When Ag<sub>2</sub>BiF<sub>7</sub> [C2/c, No. 15] is calculated with r²SCAN+rVV10, the magnetic moment is 0.00 μB/atom.